Relaxed structures from a DFT study of an O vacancy near the interface of amorphous HfO2 on monolayer WS2

They can include metastable forms and reference structures, such as a clean host or a free molecule. Learned potentials proposed many of the starting structures, and made any amorphous part.

A periodic cell (H8Hf46O95S32W16), relaxed in r2SCAN+rVV10:
197
Lattice="12.6808 0 0 0 10.9819 0 0 0 19.6542" pbc="T T T"
S 7.374 1.239 1.238
S 10.587 6.74 1.435
S 4.215 6.755 1.447
S 1.048 1.243 1.49
S 4.226 1.249 1.46
S 10.569 1.236 1.519
S 2.628 3.984 1.463
S 5.838 3.996 1.46
S 8.987 3.994 1.48
S 12.155 3.981 1.473
S 1.058 6.748 1.46
S 7.432 6.785 1.46
S 2.645 9.499 1.464
S 5.811 9.509 1.5
S 9.017 9.549 1.513
S 12.184 9.502 1.472
W 2.633 0.33 3.042
W 5.911 0.416 3.011
W 8.817 0.467 3.03
W 7.402 2.94 3.002
W 1.06 3.076 3.049
W 4.234 3.089 3.01
W 2.655 5.82 3.014
W 12.154 5.826 3.024
W 5.835 5.867 3.002
W 8.991 5.869 3.022
W 10.634 8.548 3.026
W 1.076 8.57 3.033
W 4.21 8.572 3.031
W 7.406 8.591 3.029
W 12.192 0.304 3.067
W 10.575 3.091 3.053
S 5.848 4.003 4.542
S 9.001 9.534 4.54
S 1.068 1.249 4.625
S 10.539 1.24 4.621
S 4.254 1.259 4.572
S 2.672 4.002 4.592
S 8.943 4.004 4.578
S 12.158 4.014 4.603
S 1.079 6.727 4.583
S 4.246 6.735 4.575
S 10.576 6.739 4.607
S 7.404 6.772 4.579
S 2.655 9.482 4.608
S 5.817 9.526 4.58
S 12.186 9.457 4.603
S 7.353 1.282 4.754
H 8.986 10.121 6.702
H 11.489 7.473 6.906
O 2.509 2.002 7.248
H 9.046 3.409 7.16
O 12.127 2.589 7.389
H 6.4 5.459 7.431
O 9.277 10.716 7.407
O 12.045 10.697 7.369
Hf 10.8 1.19 7.503
O 12.286 7.543 7.45
O 6.766 6.339 7.62
O 3.712 6.698 7.614
O 1.673 4.794 7.686
O 5.426 3.922 7.822
O 4.397 9.798 7.92
O 9.015 2.868 7.971
O 2.017 9.778 8.097
O 5.241 1.123 8.319
Hf 1.128 2.868 8.345
Hf 3.702 4.814 8.257
Hf 3.177 0.527 8.372
O 11.194 4.976 8.467
Hf 0.084 9.321 8.519
Hf 0.233 5.891 8.629
O 7.646 9.008 8.561
Hf 6.667 2.62 8.679
Hf 3.382 8.206 8.76
Hf 6.064 10.249 8.91
O 1.421 7.531 9.206
O 7.584 0.71 9.304
Hf 7.296 7.082 9.303
O 1.142 1.177 9.387
O 10.511 0.788 9.452
O 9.225 6.454 9.466
O 10.805 8.887 9.508
Hf 9.194 10.091 9.454
O 3.125 3.271 9.563
O 7.561 4.441 9.598
Hf 9.692 4.42 9.644
O 5.382 8.079 9.674
O 0.864 4.308 10.105
O 3.688 5.724 10.115
O 3.248 0.206 10.39
O 12.243 6.583 10.501
O 0.56 9.723 10.477
O 6.045 2.589 10.57
O 11.262 3.236 10.627
O 5.851 10.641 10.842
O 8.549 8.577 10.942
Hf 10.293 7.386 11
O 3.179 8.312 10.957
O 8.664 2.712 11.062
O 6.677 6.276 11.14
Hf 1.266 0.564 11.267
Hf 10.387 1.615 11.332
Hf 2.782 4.157 11.327
Hf 1.006 7.923 11.314
Hf 4.76 6.888 11.435
O 8.963 10.973 11.384
Hf 7.182 1.095 11.483
O 10.315 5.358 11.456
Hf 6.921 4.215 11.561
Hf 12.247 4.737 11.68
Hf 4.108 10.139 11.872
O 1.515 5.748 12.043
O 1.834 2.409 12.12
O 4.921 4.596 12.155
O 11.748 8.279 12.217
O 12.107 0.811 12.254
O 5.468 8.636 12.494
O 2.181 10.328 12.595
Hf 8.361 9.361 12.846
O 6.891 2.444 13.077
O 8.263 4.664 13.111
O 9.428 7.411 13.084
O 4.543 0.533 13.201
O 1.543 8.061 13.233
O 3.872 6.734 13.312
O 7.194 10.925 13.272
O 9.877 1.75 13.351
O 12.407 3.73 13.456
O 2.8 4.233 13.598
O 10.069 9.892 13.606
O 12.32 6.284 13.936
O 6.187 6.162 14.13
Hf 1.842 6.254 14.13
Hf 11.182 8.033 14.127
Hf 11.297 0.463 14.165
Hf 1.453 2.745 14.175
Hf 8.507 2.962 14.313
Hf 4.66 4.816 14.312
Hf 5.3 8.017 14.398
Hf 8.221 6.256 14.454
O 7.488 8.312 14.528
Hf 1.736 9.663 14.52
Hf 5.842 0.907 14.573
O 1.713 0.728 14.661
O 12.338 9.729 14.748
O 4.987 2.856 14.905
O 3.67 9.166 14.916
Hf 11.742 4.804 15.315
O 10.141 6.164 15.296
O 12.458 1.878 15.425
O 10.242 3.382 15.429
O 1.093 4.633 15.455
O 5.98 9.998 15.527
O 7.884 4.461 15.585
O 3.394 5.962 15.554
O 1.335 7.757 15.61
O 7.543 1.687 15.662
O 10.237 0.532 15.873
O 10.038 8.607 15.951
O 2.476 2.671 16.091
O 5.385 4.876 16.382
O 5.375 7.808 16.488
O 7.937 6.817 16.584
O 4.707 0.846 16.72
Hf 7.317 8.798 16.678
Hf 1.162 0.969 16.8
Hf 4.189 9.68 16.846
O 2.07 10.169 16.793
Hf 4.54 2.87 16.872
O 12.088 6.337 16.868
Hf 10.928 2.231 16.967
Hf 10.241 6.96 17.249
O 12.092 3.81 17.282
Hf 10.463 10.049 17.301
O 8.369 10.479 17.321
Hf 1.513 4.022 17.446
Hf 7.184 4.931 17.365
Hf 3.976 6.235 17.466
Hf 0.982 7.727 17.48
Hf 7.592 1.333 17.638
O 11.969 0.505 17.672
O 3.175 8.126 17.826
O 6.427 3.015 17.866
O 11.788 8.585 17.913
O 3.534 4.209 17.997
O 1.842 5.998 17.999
O 9.241 2.171 18.058
O 5.948 9.719 18.11
O 9.208 5.295 18.161
O 1.444 2.212 18.292
O 9.113 8.392 18.323
O 5.84 6.06 18.538
H 9.578 4.743 18.868
H 5.934 9.546 19.073
H 9.007 8.564 19.278
H 6.031 6.388 19.427

A periodic cell (H8Hf46O95S32W16), relaxed in r2SCAN+rVV10:
197
Lattice="12.6808 0 0 0 10.9819 0 0 0 19.6542" pbc="T T T"
S 1.369 1.395 1.529
S 4.517 1.4 1.534
S 7.685 1.395 1.501
S 10.885 1.4 1.525
S 6.1 4.137 1.515
S 9.296 4.122 1.509
S 12.475 4.127 1.516
S 1.375 6.881 1.512
S 4.509 6.901 1.547
S 7.687 6.882 1.493
S 10.881 6.868 1.478
S 2.96 9.644 1.522
S 6.104 9.642 1.537
S 12.482 9.639 1.483
S 9.293 9.651 1.504
S 2.943 4.136 1.552
W 9.283 5.969 3.046
W 10.894 8.707 3.032
W 2.941 0.482 3.104
W 6.111 0.485 3.092
W 9.278 0.488 3.065
W 12.464 0.467 3.079
W 1.361 3.217 3.11
W 4.533 3.225 3.103
W 7.698 3.227 3.064
W 10.881 3.231 3.086
W 2.945 5.97 3.104
W 6.115 5.973 3.076
W 12.464 5.967 3.066
W 1.37 8.713 3.067
W 4.531 8.723 3.103
W 7.697 8.711 3.061
S 7.699 1.404 4.641
S 10.854 1.385 4.639
S 6.131 4.149 4.644
S 9.281 4.152 4.63
S 1.356 6.889 4.649
S 7.711 6.887 4.623
S 10.86 6.883 4.598
S 9.303 9.605 4.581
S 12.462 9.604 4.611
S 1.339 1.377 4.658
S 4.531 1.394 4.669
S 2.954 4.141 4.677
S 12.454 4.157 4.653
S 4.543 6.886 4.659
S 2.937 9.624 4.659
S 6.133 9.63 4.658
H 9.005 10.097 6.703
H 11.221 7.433 7.02
O 2.477 2.043 7.242
H 8.999 3.409 7.176
O 12.041 2.572 7.347
O 11.872 10.652 7.282
H 6.274 5.425 7.436
O 12.108 7.508 7.394
O 9.123 10.783 7.37
Hf 10.702 1.192 7.566
O 1.571 4.762 7.627
O 6.689 6.297 7.56
O 3.621 6.618 7.636
O 5.308 3.873 7.797
O 4.29 9.786 7.832
O 8.922 2.81 7.939
O 1.888 9.771 7.981
Hf 3.082 0.517 8.332
O 5.153 1.088 8.271
Hf 3.575 4.725 8.282
Hf 1.023 2.851 8.356
O 10.995 4.975 8.369
Hf 12.634 9.284 8.431
O 7.546 8.962 8.495
Hf 0.085 5.817 8.588
Hf 6.57 2.588 8.672
Hf 3.238 8.212 8.653
Hf 5.96 10.199 8.862
O 1.28 7.505 9.081
O 7.48 0.672 9.265
O 1.019 1.107 9.307
Hf 7.18 7.026 9.277
O 9.094 6.425 9.444
O 10.682 8.839 9.433
Hf 9.076 10.05 9.427
O 10.449 0.713 9.462
O 2.964 3.196 9.596
O 7.447 4.409 9.577
Hf 9.581 4.393 9.635
O 5.277 8.076 9.59
O 0.588 4.256 9.932
O 3.673 5.559 10.165
O 3.152 0.183 10.333
O 0.425 9.695 10.383
O 5.928 2.537 10.537
O 12.164 6.539 10.466
O 11.106 3.186 10.598
O 3.04 8.289 10.787
O 5.773 10.564 10.796
O 8.417 8.531 10.872
O 8.539 2.655 11.023
Hf 10.189 7.347 10.965
O 6.478 6.221 11.117
Hf 1.148 0.525 11.206
Hf 0.864 7.924 11.202
Hf 10.289 1.565 11.341
Hf 4.597 6.963 11.324
O 8.856 10.923 11.335
Hf 7.084 1.064 11.444
O 10.233 5.332 11.408
Hf 2.902 4.006 11.451
Hf 6.819 4.16 11.576
Hf 12.175 4.669 11.655
Hf 4.019 10.18 11.871
O 1.484 5.452 11.992
O 1.762 2.313 12.108
O 12.024 0.761 12.222
O 11.619 8.255 12.155
O 4.851 4.256 12.289
O 5.224 8.596 12.507
O 2.061 10.253 12.502
Hf 8.238 9.291 12.786
O 9.262 7.39 13.015
O 4.523 0.625 13.069
O 6.84 2.437 13.057
O 8.178 4.68 13.054
O 1.499 7.884 13.061
O 3.741 6.549 13.163
O 7.118 10.877 13.203
O 9.788 1.701 13.321
O 12.285 3.592 13.397
O 9.932 9.832 13.547
O 2.755 4.041 13.7
O 12.186 6.167 13.706
Hf 1.762 6.095 14.025
Hf 11.041 7.948 14.089
Hf 11.163 0.366 14.163
Hf 1.309 2.606 14.162
O 6.009 5.953 14.207
Hf 8.524 3.024 14.306
Hf 8.042 6.286 14.416
Hf 5.014 7.75 14.358
O 7.174 8.315 14.422
Hf 1.596 9.474 14.399
Hf 5.885 0.896 14.467
Hf 4.615 4.48 14.452
O 12.237 9.598 14.576
O 1.698 0.548 14.687
O 3.542 9.092 14.848
O 4.772 2.515 15.143
Hf 11.551 4.78 15.212
O 9.983 6.17 15.162
O 12.429 1.766 15.366
O 0.931 4.569 15.363
O 1.332 7.592 15.434
O 10.171 3.27 15.495
O 7.797 4.53 15.536
O 3.414 5.85 15.491
O 7.514 1.793 15.558
O 5.697 10.296 15.684
O 10.177 0.536 15.843
O 9.912 8.707 15.904
O 2.254 2.589 16.13
O 5.224 7.782 16.392
O 11.966 6.532 16.469
O 7.835 6.926 16.5
O 5.263 4.516 16.613
Hf 7.069 8.888 16.621
Hf 1.282 0.693 16.721
Hf 3.894 9.537 16.841
Hf 11.225 2.08 17.065
Hf 4.215 2.475 17.107
Hf 10.142 7.104 17.139
O 11.818 4.077 17.197
O 8.066 10.526 17.179
O 3.305 0.518 17.327
Hf 1.221 3.977 17.327
Hf 0.793 7.729 17.291
O 12.089 0.086 17.411
Hf 7.174 5.069 17.35
Hf 10.246 10.173 17.383
Hf 7.736 1.555 17.524
Hf 3.782 6.026 17.454
O 2.988 7.976 17.773
O 5.782 1.569 17.915
O 1.629 5.93 17.881
O 0.543 2.198 18.038
O 11.561 8.461 17.98
O 3.244 4.012 18.066
O 9.745 1.265 18.222
O 7.803 3.437 18.169
O 5.65 9.415 18.175
O 9.143 5.655 18.261
O 8.908 8.503 18.271
O 5.647 6.104 18.537
H 5.849 10.268 18.588
H 9.515 4.863 18.664
H 5.82 6.918 19.026
H 8.783 8.33 19.21

A periodic cell (H8Hf46O95S32W16, charge +2), relaxed in r2SCAN+rVV10:
197
Lattice="12.6808 0 0 0 10.9819 0 0 0 19.6542" pbc="T T T"
S 1.166 1.229 1.534
S 4.326 1.235 1.52
S 7.499 1.234 1.505
S 10.688 1.24 1.537
S 2.742 3.972 1.523
S 5.915 3.983 1.506
S 9.105 3.977 1.517
S 12.28 3.974 1.511
S 1.174 6.737 1.51
S 4.318 6.741 1.524
S 7.516 6.739 1.511
S 10.691 6.726 1.493
S 2.756 9.486 1.526
S 9.095 9.494 1.547
S 12.279 9.488 1.51
S 5.911 9.471 1.558
W 2.747 0.325 3.101
W 5.917 0.331 3.089
W 9.085 0.338 3.09
W 12.274 0.316 3.098
W 1.169 3.06 3.097
W 4.338 3.068 3.079
W 7.504 3.071 3.066
W 10.692 3.081 3.086
W 2.752 5.808 3.078
W 5.925 5.816 3.067
W 9.098 5.818 3.063
W 12.274 5.814 3.066
W 1.174 8.56 3.081
W 4.328 8.558 3.101
W 7.504 8.552 3.088
W 10.7 8.555 3.065
S 7.497 1.254 4.65
S 5.928 3.991 4.631
S 9.09 3.995 4.633
S 12.272 4.005 4.646
S 1.175 6.724 4.642
S 4.345 6.716 4.64
S 7.513 6.722 4.634
S 10.681 6.724 4.624
S 9.102 9.457 4.618
S 12.272 9.456 4.637
S 1.16 1.23 4.666
S 4.338 1.245 4.657
S 10.674 1.248 4.654
S 2.765 3.986 4.653
S 2.747 9.47 4.665
S 5.923 9.474 4.662
H 9.017 10.122 6.743
H 11.339 7.465 7.05
O 2.487 2.005 7.214
H 9.083 3.428 7.187
O 12.121 2.593 7.342
O 11.991 10.684 7.34
O 12.217 7.54 7.445
O 9.225 10.795 7.402
H 6.368 5.457 7.458
Hf 10.793 1.205 7.575
O 6.738 6.348 7.592
O 3.674 6.711 7.572
O 1.645 4.804 7.653
O 5.394 3.933 7.79
O 4.366 9.806 7.886
O 9.018 2.853 7.97
O 1.98 9.784 8.058
Hf 3.671 4.829 8.241
O 5.216 1.127 8.281
Hf 1.112 2.878 8.327
Hf 3.144 0.528 8.352
O 11.154 4.981 8.445
O 7.622 9.027 8.529
Hf 0.05 9.321 8.508
Hf 0.2 5.889 8.622
Hf 6.627 2.628 8.675
Hf 3.347 8.214 8.732
Hf 6.03 10.254 8.895
O 1.385 7.542 9.173
O 7.551 0.725 9.299
Hf 7.264 7.103 9.281
O 1.101 1.18 9.355
O 10.517 0.769 9.489
O 3.087 3.279 9.534
O 9.187 6.463 9.452
O 10.76 8.892 9.482
Hf 9.156 10.104 9.463
O 7.531 4.436 9.571
Hf 9.661 4.433 9.644
O 5.35 8.101 9.645
O 0.827 4.318 10.077
O 3.654 5.738 10.086
O 3.208 0.212 10.363
O 12.212 6.593 10.485
O 0.522 9.73 10.455
O 5.996 2.6 10.55
O 11.229 3.243 10.616
O 5.808 10.654 10.822
O 3.143 8.32 10.93
O 8.508 8.592 10.922
Hf 10.259 7.396 10.983
O 8.628 2.726 11.067
O 6.633 6.286 11.105
Hf 1.225 0.574 11.245
Hf 10.356 1.632 11.346
Hf 2.755 4.16 11.31
Hf 0.973 7.932 11.294
O 8.925 0.005 11.38
O 10.289 5.37 11.444
Hf 4.72 6.901 11.413
Hf 7.141 1.107 11.466
Hf 6.876 4.23 11.533
Hf 12.22 4.745 11.667
Hf 4.065 10.144 11.845
O 1.491 5.748 12.019
O 1.798 2.419 12.097
O 4.876 4.609 12.13
O 11.712 8.292 12.198
O 12.079 0.818 12.255
O 5.425 8.645 12.478
O 2.139 10.337 12.573
Hf 8.325 9.375 12.829
O 6.843 2.465 13.052
O 8.225 4.694 13.071
O 9.386 7.426 13.061
O 4.488 0.547 13.173
O 1.511 8.065 13.21
O 7.144 10.934 13.247
O 3.836 6.741 13.295
O 9.851 1.75 13.351
O 12.373 3.729 13.439
O 2.767 4.232 13.583
O 10.034 9.898 13.595
O 12.288 6.285 13.901
O 6.148 6.166 14.115
Hf 1.81 6.255 14.104
Hf 11.144 8.036 14.102
Hf 11.272 0.456 14.16
Hf 1.419 2.745 14.158
Hf 8.488 2.999 14.245
Hf 4.627 4.814 14.29
Hf 8.181 6.273 14.428
Hf 5.256 8.019 14.377
Hf 5.79 0.918 14.528
O 7.445 8.322 14.512
Hf 1.702 9.666 14.498
O 1.672 0.729 14.655
O 12.302 9.722 14.752
O 4.95 2.858 14.896
O 3.64 9.185 14.905
Hf 11.709 4.81 15.281
O 10.104 6.172 15.261
O 12.422 1.882 15.421
O 10.206 3.395 15.402
O 1.058 4.631 15.437
O 3.364 5.962 15.536
O 5.958 10.027 15.527
O 7.535 1.696 15.579
O 7.847 4.462 15.553
O 1.324 7.758 15.581
O 10.194 0.532 15.864
O 9.983 8.613 15.94
O 2.438 2.67 16.088
O 5.35 4.871 16.377
O 5.346 7.822 16.476
O 7.894 6.816 16.569
Hf 7.282 8.804 16.648
O 4.677 0.853 16.726
Hf 1.125 0.972 16.795
O 12.058 6.357 16.824
Hf 4.153 9.69 16.834
O 2.027 10.164 16.794
Hf 10.889 2.241 16.938
Hf 4.489 2.872 16.861
Hf 10.21 6.958 17.207
O 12.041 3.829 17.277
Hf 7.149 4.933 17.328
Hf 10.432 10.05 17.285
Hf 1.466 4.033 17.426
Hf 3.938 6.237 17.441
Hf 0.953 7.744 17.444
O 8.337 10.471 17.354
Hf 7.565 1.347 17.491
O 11.926 0.515 17.67
O 3.153 8.129 17.831
O 6.393 2.994 17.863
O 11.759 8.589 17.909
O 9.19 2.192 18.029
O 3.489 4.218 17.994
O 1.799 6.011 17.991
O 9.18 5.3 18.147
O 5.911 9.733 18.114
O 1.392 2.226 18.292
O 9.089 8.367 18.32
O 5.805 6.043 18.544
H 9.623 4.642 18.7
H 5.894 9.49 19.053
H 8.99 8.482 19.275
H 6.031 6.491 19.367

A periodic cell (H8Hf46O95S32W16, charge +1, net moment 1 μB), relaxed in r2SCAN+rVV10:
197
Lattice="12.6808 0 0 0 10.9819 0 0 0 19.6542" pbc="T T T"
S 1.378 1.401 1.533
S 4.525 1.406 1.539
S 7.691 1.4 1.504
S 10.893 1.406 1.529
S 6.108 4.142 1.518
S 9.305 4.127 1.512
S 12.483 4.132 1.519
S 1.382 6.888 1.516
S 4.516 6.908 1.549
S 7.695 6.889 1.495
S 10.889 6.873 1.48
S 12.491 9.645 1.486
S 2.968 9.651 1.527
S 6.111 9.652 1.547
S 9.301 9.657 1.503
S 2.951 4.141 1.556
W 9.29 5.975 3.048
W 10.901 8.713 3.032
W 2.95 0.488 3.108
W 6.119 0.494 3.098
W 9.285 0.494 3.066
W 12.472 0.472 3.082
W 1.369 3.224 3.113
W 4.541 3.231 3.107
W 7.706 3.232 3.067
W 10.889 3.237 3.089
W 2.953 5.976 3.106
W 6.123 5.979 3.078
W 12.472 5.973 3.068
W 1.378 8.719 3.071
W 4.538 8.729 3.107
W 7.706 8.717 3.063
S 7.709 1.411 4.645
S 10.861 1.39 4.641
S 6.139 4.156 4.646
S 9.289 4.158 4.633
S 7.718 6.893 4.625
S 10.867 6.89 4.599
S 9.311 9.611 4.582
S 12.469 9.609 4.614
S 1.346 1.382 4.66
S 4.538 1.401 4.674
S 2.962 4.148 4.68
S 12.462 4.163 4.655
S 1.364 6.894 4.651
S 4.552 6.891 4.661
S 2.945 9.63 4.664
S 6.141 9.636 4.661
H 9.007 10.102 6.7
H 11.27 7.431 6.985
O 2.479 2.037 7.24
H 9.003 3.412 7.178
O 12.051 2.575 7.347
O 11.887 10.653 7.292
H 6.283 5.431 7.428
O 12.138 7.505 7.401
O 9.136 10.781 7.373
Hf 10.714 1.192 7.558
O 1.579 4.761 7.631
O 6.689 6.305 7.568
O 3.63 6.624 7.625
O 5.319 3.877 7.792
O 4.303 9.779 7.84
O 8.927 2.822 7.947
O 1.902 9.764 7.994
Hf 3.095 0.512 8.323
O 5.164 1.087 8.266
Hf 1.035 2.85 8.348
Hf 3.587 4.734 8.267
O 11.026 4.962 8.397
Hf 12.649 9.286 8.437
O 7.554 8.962 8.499
Hf 0.103 5.822 8.589
Hf 6.576 2.592 8.664
Hf 3.255 8.204 8.664
Hf 5.975 10.203 8.857
O 1.298 7.5 9.101
O 7.492 0.676 9.267
O 1.017 1.109 9.307
Hf 7.184 7.029 9.281
O 9.101 6.417 9.447
O 10.693 8.837 9.44
Hf 9.09 10.051 9.422
O 10.456 0.719 9.46
O 2.991 3.199 9.585
O 7.447 4.413 9.582
Hf 9.584 4.388 9.64
O 5.281 8.072 9.612
O 0.655 4.258 9.973
O 3.65 5.587 10.153
O 3.153 0.195 10.326
O 0.437 9.688 10.396
O 5.938 2.536 10.534
O 12.166 6.535 10.464
O 11.131 3.188 10.597
O 3.05 8.293 10.81
O 5.785 10.569 10.796
O 8.426 8.532 10.874
O 8.555 2.662 11.025
Hf 10.194 7.345 10.959
O 6.484 6.225 11.127
Hf 1.15 0.527 11.195
Hf 0.878 7.907 11.204
Hf 10.302 1.568 11.334
Hf 4.599 6.945 11.345
O 8.87 10.923 11.336
Hf 7.102 1.068 11.434
Hf 2.851 4.031 11.414
O 10.239 5.33 11.42
Hf 6.808 4.163 11.566
Hf 12.177 4.673 11.648
Hf 4.03 10.174 11.841
O 1.47 5.511 12.012
O 1.758 2.32 12.114
O 12.035 0.769 12.229
O 11.631 8.242 12.162
O 4.826 4.299 12.267
O 5.215 8.598 12.528
O 2.071 10.261 12.502
Hf 8.245 9.297 12.781
O 9.268 7.395 13.018
O 4.501 0.583 13.097
O 6.828 2.435 13.054
O 8.166 4.679 13.051
O 1.51 7.905 13.078
O 3.737 6.563 13.203
O 7.118 10.88 13.198
O 9.792 1.704 13.32
O 12.295 3.616 13.41
O 9.94 9.838 13.552
O 2.727 4.075 13.698
O 12.207 6.197 13.768
Hf 1.743 6.117 14.051
Hf 11.039 7.962 14.083
Hf 11.166 0.374 14.159
Hf 1.312 2.62 14.157
O 6.002 5.979 14.222
Hf 8.514 3.016 14.299
Hf 4.595 4.512 14.425
Hf 8.047 6.277 14.405
Hf 5.006 7.775 14.379
O 7.193 8.316 14.427
Hf 1.603 9.493 14.359
Hf 5.879 0.896 14.457
O 12.249 9.612 14.578
O 1.706 0.545 14.713
O 3.51 9.101 14.96
O 4.76 2.535 15.109
Hf 11.546 4.769 15.225
O 9.995 6.175 15.168
O 12.439 1.786 15.375
O 0.931 4.582 15.392
O 10.162 3.261 15.501
O 7.791 4.523 15.529
O 3.398 5.87 15.518
O 1.29 7.663 15.481
O 7.513 1.786 15.558
O 5.728 10.283 15.692
O 10.195 0.53 15.85
O 9.89 8.705 15.919
O 2.257 2.601 16.148
O 5.272 7.778 16.41
O 11.958 6.469 16.55
O 7.865 6.899 16.497
O 5.247 4.504 16.61
Hf 7.151 8.863 16.595
Hf 1.267 0.757 16.744
Hf 4.037 9.549 16.908
Hf 11.202 2.082 17.064
Hf 4.228 2.527 17.076
Hf 10.119 7.087 17.15
O 11.809 4.058 17.207
O 8.09 10.525 17.18
O 3.267 0.455 17.308
Hf 1.211 3.991 17.347
Hf 7.176 5.053 17.348
Hf 0.738 7.657 17.338
O 12.116 0.07 17.406
Hf 10.249 10.173 17.395
Hf 7.717 1.541 17.524
Hf 3.785 6.044 17.47
O 2.96 8.033 17.733
O 5.751 1.554 17.869
O 1.624 5.932 17.937
O 0.545 2.204 18.045
O 11.552 8.457 17.984
O 3.242 4.039 18.062
O 9.745 1.257 18.222
O 7.788 3.418 18.167
O 5.746 9.351 18.194
O 9.128 5.637 18.268
O 8.895 8.491 18.269
O 5.651 6.088 18.531
H 9.5 4.87 18.719
H 5.975 10.138 18.708
H 5.844 6.88 19.049
H 8.729 8.33 19.204

A periodic cell (H8Hf46O95S32W16, charge +2), relaxed in r2SCAN+rVV10:
197
Lattice="12.6808 0 0 0 10.9819 0 0 0 19.6542" pbc="T T T"
S 7.668 1.45 1.496
S 1.36 1.45 1.525
S 4.507 1.458 1.531
S 10.873 1.456 1.519
S 6.087 4.189 1.514
S 9.286 4.173 1.509
S 12.463 4.18 1.513
S 1.362 6.94 1.507
S 7.678 6.935 1.484
S 10.87 6.919 1.471
S 4.499 6.957 1.534
S 2.948 9.701 1.517
S 6.091 9.71 1.545
S 9.283 9.708 1.488
S 12.473 9.694 1.475
S 2.931 4.189 1.55
W 9.271 6.024 3.042
W 7.689 8.765 3.049
W 10.882 8.762 3.019
W 2.931 0.537 3.099
W 6.099 0.548 3.094
W 9.265 0.542 3.056
W 12.452 0.52 3.07
W 1.349 3.273 3.106
W 4.521 3.281 3.101
W 7.685 3.281 3.062
W 10.871 3.284 3.084
W 2.936 6.027 3.095
W 6.103 6.028 3.067
W 12.454 6.021 3.06
W 1.359 8.769 3.062
W 4.516 8.778 3.096
S 1.325 1.429 4.648
S 10.842 1.433 4.634
S 7.691 1.46 4.64
S 6.12 4.208 4.638
S 9.27 4.207 4.627
S 12.443 4.213 4.649
S 1.347 6.944 4.64
S 4.533 6.941 4.648
S 7.698 6.944 4.614
S 10.849 6.942 4.59
S 6.123 9.683 4.65
S 9.291 9.659 4.568
S 12.448 9.657 4.602
S 4.517 1.451 4.668
S 2.944 4.2 4.673
S 2.926 9.68 4.655
H 9.016 10.1 6.701
H 11.338 7.416 6.946
O 2.475 1.981 7.217
H 9.03 3.401 7.172
O 12.08 2.56 7.333
O 11.92 10.639 7.318
H 6.322 5.419 7.409
O 12.183 7.485 7.41
O 9.165 10.769 7.379
Hf 10.743 1.179 7.553
O 1.592 4.741 7.639
O 6.707 6.299 7.564
O 3.644 6.623 7.569
O 5.347 3.866 7.768
O 8.959 2.819 7.95
O 4.33 9.744 7.858
O 1.934 9.725 8.017
Hf 3.617 4.742 8.216
Hf 3.115 0.471 8.312
O 5.183 1.068 8.254
Hf 1.068 2.82 8.323
O 11.086 4.923 8.427
O 7.575 8.961 8.503
Hf 0 9.268 8.458
Hf 6.591 2.58 8.65
Hf 0.136 5.821 8.583
Hf 3.297 8.156 8.687
Hf 5.999 10.2 8.857
O 1.335 7.47 9.13
O 7.513 0.675 9.27
O 1.028 1.097 9.312
Hf 7.205 7.033 9.269
O 9.128 6.4 9.443
Hf 9.117 10.05 9.424
O 10.473 0.723 9.464
O 3.035 3.187 9.532
O 10.716 8.831 9.453
O 7.468 4.395 9.567
Hf 9.602 4.375 9.637
O 5.292 8.028 9.628
O 0.774 4.234 10.057
O 3.607 5.624 10.086
O 3.166 0.171 10.317
O 12.169 6.516 10.449
O 0.467 9.652 10.419
O 5.954 2.535 10.528
O 11.173 3.188 10.598
O 5.803 10.575 10.797
O 3.079 8.255 10.867
O 8.452 8.532 10.877
O 8.582 2.667 11.029
Hf 10.208 7.34 10.955
O 6.538 6.22 11.111
Hf 1.159 0.5 11.19
Hf 0.915 7.851 11.226
Hf 10.323 1.571 11.334
Hf 2.717 4.052 11.305
O 8.89 10.925 11.345
Hf 7.122 1.068 11.43
O 10.245 5.32 11.434
Hf 4.628 6.844 11.377
Hf 6.821 4.165 11.535
Hf 12.173 4.679 11.651
Hf 4.049 10.108 11.794
O 1.45 5.619 12.017
O 1.752 2.307 12.116
O 12.046 0.76 12.233
O 4.804 4.455 12.167
O 11.665 8.197 12.179
O 5.278 8.562 12.481
O 2.1 10.259 12.505
Hf 8.27 9.305 12.779
O 6.807 2.429 13.043
O 8.169 4.662 13.047
O 9.294 7.396 13.021
O 4.479 0.462 13.147
O 1.516 7.924 13.127
O 7.131 10.889 13.213
O 9.805 1.712 13.325
O 3.752 6.596 13.284
O 12.316 3.632 13.412
O 2.686 4.114 13.627
O 9.973 9.833 13.552
O 12.252 6.212 13.849
Hf 1.733 6.141 14.094
Hf 11.065 7.972 14.09
Hf 11.183 0.382 14.162
Hf 1.328 2.626 14.151
O 6.029 6.029 14.177
Hf 8.491 2.998 14.29
Hf 4.568 4.61 14.298
Hf 1.646 9.524 14.34
Hf 8.076 6.26 14.387
Hf 5.073 7.856 14.364
O 7.251 8.316 14.435
Hf 5.85 0.875 14.457
O 12.282 9.632 14.607
O 1.68 0.555 14.75
O 4.754 2.628 14.965
O 3.51 9.068 15.011
Hf 11.558 4.746 15.24
O 10.024 6.174 15.17
O 12.416 1.83 15.38
O 0.952 4.512 15.423
O 10.138 3.264 15.505
O 7.801 4.513 15.529
O 7.493 1.771 15.572
O 3.323 5.783 15.556
O 1.283 7.775 15.584
O 5.746 10.187 15.667
O 10.185 0.511 15.845
O 9.871 8.704 15.941
O 2.352 2.531 16.267
O 5.302 7.676 16.397
O 5.288 4.566 16.545
O 7.917 6.876 16.496
O 11.966 6.438 16.584
Hf 7.208 8.82 16.587
Hf 1.156 0.816 16.8
Hf 4.336 2.798 16.953
Hf 4.12 9.419 16.971
Hf 11.117 2.116 17.053
O 11.796 4.058 17.21
Hf 10.12 7.065 17.157
O 8.077 10.504 17.214
O 12.064 0.082 17.431
Hf 1.219 3.988 17.389
Hf 7.205 5.056 17.355
Hf 0.701 7.585 17.422
Hf 10.213 10.168 17.396
O 2.656 10.682 17.378
Hf 7.6 1.49 17.527
Hf 3.808 6.062 17.475
O 5.537 1.403 17.63
O 2.986 7.936 17.762
O 1.558 5.893 18.021
O 11.548 8.45 17.992
O 0.501 2.237 18.092
O 3.275 4.117 18.087
O 9.643 1.325 18.179
O 7.547 3.353 18.198
O 9.153 5.548 18.232
O 5.833 9.192 18.218
O 8.899 8.457 18.279
O 5.681 6.053 18.53
H 9.539 4.859 18.788
H 6.075 9.826 18.907
H 5.877 6.837 19.06
H 8.713 8.331 19.216
